Calculated properties

| Formula | Space group | Case | Functional | Remark | Result |
|---|---|---|---|---|---|
| ZrIrPtAu | Pmmm | - | DFT-PBEsol | - | lowest ω_opt(Γ) (< 0 if imaginary) 110.5 1/cm |
| RuIr2Si2 | P-3m1 | - | hybrid DFT (HSE06) | - | V/N 13.8 A^3/atom |
| Pt-Ag compound PtAg3 | Pm-3m | [001] axis strained uniaxially by +1% | HISS | without LO-TO splitting | highest-frequency Γ mode without LO–TO splitting 175 1/cm |
| potassium indium sulfide (KInS3) | Cmc21 | - | DFT-PBEsol | - | V/N 24.9 A^3/atom |
| TiRh2Ni | P4/mmm | - | AM05 | - | average DOS within approximately ±0.2 eV of the Fermi level 0.924 states/eV per atom; average v_F 3.347 10⁵ m/s |
| CaY4 | I4/m | - | PET-OMAD-S (machine-learned potential) | without LO-TO splitting | highest-frequency Γ mode without LO–TO splitting 164 1/cm |
| tantalum tungsten boride (TaW2B6) | R-3m | [11-20] axis strained uniaxially by -1% | DFT (r2SCAN) | - | calculated bandgap energy 0.00 eV |
| sodium thorium arsenide (Na2ThAs2) | P-3m1 | same cell size and shape as Na2ThP2 | PBEsol+D4+SOC | - | calculated lowest direct bandgap 1.385 eV |
| scandium aluminum nitride (ScAl5N6) | P3m1 | - | hybrid DFT (HSE06) | - | calculated lowest direct bandgap 4.237 eV |
| rock salt quicklime | - | [110] axis strained uniaxially by +1.6% | PET-OMat-S (machine-learned potential) | - | energy relative to the unstrained structure 1.948 meV per atom; uniaxial stress (tension positive) 2.773 GPa |
| CdMg2STe2 | C222 | - | HISS | - | calculated bandgap energy 1.82 eV |
| magnesium cadmium sulfide (MgCd2S3) | P-3m1 | (0001) in-plane biaxial strain of +1.5% | DFT (r2SCAN) | - | (0001) out-of-plane strain -1.126 % |
| ordered HgSn0.5Ge0.5As1.5P0.5 | P1 | - | hybrid DFT (HSE06) | - | mixing energy relative to Hg2SnGeP4 and Hg2SnGeAs4 in the I-4 structure 3.604 meV per atom |
| sodium aluminum sulfide (NaAlS2) | R3m | - | PET-MAD-S 1.6 (machine-learned potential) | - | polycrystalline shear modulus in the Voigt-Reuss-Hill approximation 35.86 GPa; aggregate Young's modulus Y (VRH) 90.29 GPa; C11 140.6 GPa; C12 45.58 GPa; C13 19.69 GPa; C33 117.4 GPa |
| TaWMoAs3 | R3 | - | DFT (r2SCAN) | - | intrinsic resistivity at 300 K 22.1 μΩ cm |
| Cd4SO3 | P-43m | - | DFT-PBEsol | - | polycrystalline shear modulus in the Voigt-Reuss-Hill approximation 14.80 GPa; aggregate Young's modulus Y (VRH) 42.10 GPa; highest Gamma-point phonon wavenumber of the calculated cell 423.2 1/cm; mixing energy relative to CdS and CdO in the F-43m structure 39.88 meV per atom; Hill-averaged Poisson ratio 0.423; polycrystalline P-wave velocity 4.270 km s⁻¹ |
| ordered Cs0.5Rb0.5Na0.25Li0.75S | Fmm2 | - | hybrid DFT (HSE06) | - | calculated bandgap energy 3.65 eV |
| Ru3Al5 | Amm2 | on the lattice of Ag3Al5 | r2SCAN+SOC | - | average DOS within approximately ±0.2 eV of the Fermi level 0.704 states/eV per atom |
| tantalum tungsten niobium sulfide (TaWNb2S8) | P3m1 | - | HSE06+D3(BJ) | - | ΔE_f -1.19 eV atom⁻¹ |
| Hf-Au compound HfAu4 | I4/m | - | DFT (r2SCAN) | - | lowest ω_opt(Γ) (< 0 if imaginary) 71.34 1/cm |
| Fe4HfSi3 | P4/mmm | - | hybrid DFT (HSE06) | without LO-TO splitting | highest-frequency Γ mode without LO–TO splitting 471 1/cm |
| ordered LiCl0.5Br0.5 | P-4m2 | at 1 gigapascals | SevenNet-0 (machine-learned potential) | - | V/N 22.4 A^3/atom |
| Ba2Ag5BiSe2S4 | C2/m | - | DFT-PBEsol | - | ΔE_f -0.74 eV atom⁻¹ |
| titanium tungsten aluminum carbide (Ti3W3Al2C4) | P3m1 | - | DFT (r2SCAN) | - | ΔE_f -0.59 eV atom⁻¹ |